Computed values

## amorphous SiO2 with 4.1 OH/nm², reaction O-H* + O-SbCl2* → (O)2SbCl* + HCl (later ligand exchange; following O-H* + SbCl3 → O-SbCl2* + HCl; the grafted Sb is bonded to one O of the surface), 1.45 nm² cell
RPBE//r²SCAN+rVV10 results
remark: r2SCAN+rVV10 missed its lab check on barriers; one patch of a glass that a learned potential made
activation barrier, largest rise from a minimum to a saddle: 0.96 eV
back-reaction barrier (largest minimum-to-saddle climb): 0.49 eV

## Si vacancy with added 3 H near the interface of SiO2 on the polar faces of 4H-SiC, 0.7 Å into the 4H-SiC from interface 1, the Si face, (0001), of 4H-SiC against SiO2
TASK results
remark: one site in one model; a metastable level in HSE06; the passivant doesn't stay bonded at the defect; the defect moves or rebonds away from this site; includes a wider rearrangement of the stack; its rebonding leaves an atom further out short of a bond; its depth differs with its charge; the same calculation in HSE06 missed its lab check
Et − Ev (+4/+3), 4H-SiC: 0.85 eV

## Ni36Al24N40 in amorphous form, melt-quenched, begun with parallel moments, atoms at rest
LDA + Kubo-Greenwood on PBEsol geometries results
remark: the same calculation in PBEsol missed its lab check on glasses; the true value may be far higher, owing to localization; functionals differ widely on it; some light atoms bonded to each other; its elements have begun to separate, so it may depend on the cell's size; not fully relaxed; a learned potential made the glass
spin-up residual resistivity, up being parallel to the initial moments: 930 μΩ cm
residual resistivity of one spin channel alone, spin antiparallel to the starting moments: 920 μΩ cm

## Ga dangling bond back-bonded to three N atoms near the interface of SiO2 on the polar faces of Al0.25Ga0.75N, 0.6 Å into the Al0.25Ga0.75N from interface 1, the metal face, (0001), of Al0.25Ga0.75N against SiO2, total charge 0, reaction: among the atoms of Ga-H + NH3, a step that breaks Ga-H, Ga-O and N-H and forms Al-N, Al-H, Ga-O and H-H
RPBE results
remark: one path at one site in one model; a more direct path may be much lower; the H2 is bound to the site; not checked against measurements
barrier for the forward reaction: 1.82 eV
energy of the transition state relative to the final state: 0.92 eV

## gas-phase ion-pair formation e⁻ + B(NH2)(NHtBu)2 → B(NHtBu)2⁺ + NH2⁻ + e⁻
B2GP-PLYP-D3(BJ)//ωB97X-D3(BJ) results
remark: not checked against measurements
thermodynamic threshold energy at 0 K: 9.21 eV

## reaction Ir(CH2CHCHCH2)(Cp)* → Ir(CH2CHCHCH2)* + (Cp)* on Ir(211)
harmonic transition-state theory on r²SCAN+rVV10//rev-vdW-DF2 results
remark: the same calculation in rev-vdW-DF2 missed its lab check on barriers; DFT didn't follow the whole path
200 °C forward rate constant, log10(k/s⁻¹): 12.3
300 °C forward rate constant, log10(k/s⁻¹): 12.4
400 °C forward rate constant, log10(k/s⁻¹): 12.4
log10 of the reverse reaction rate per site in s⁻¹ at unit coverages and 300 °C: -4.6

## In-Zn-O in the amorphous phase (In:Zn at. ratio 2:1), O atom (bonded to 4 In at 2.07 to 2.30 Å), defect-free, quenched sample 3
r²SCAN with semicore states results
remark: such values missed their lab check; a learned potential made the glass
¹⁷O quadrupole coupling constant (C_Q): -2.67 MHz

## clean (-111) face of ZrO2 in the monoclinic phase, S atom (in C4H9S; bonded to C, and to Zr of the surface; accepting an H bond from O) of reacted BuSH (split into C4H9S (on Zr) and H (on O)), coverage 0.75 per nm²
PBEsol ΔSCF on r²SCAN+rVV10 geometries results
remark: not checked against measurements; other products may be lower
core-level S 2p3/2 binding-energy shift (relative to S bonded to H and C in gaseous BuSH): -2.56 eV